First-principles data

| compound | space group | case | theory | remark | C_Q(¹³⁷Ba) [MHz] |
|---|---|---|---|---|---|
| monoclinic HfO2 | P21/c | Ba on Hf's site next to Nb on Hf's site, charge -2, spin 1/2, about C1 symmetry, nucleus: Ba with 7 O at 2.37 to 2.59 Å, part of the defect, 3.34 Å from the atom with the most spin | PBEsol on HSE06 geometries | the sign means little, as η is near 1 | -81.8 |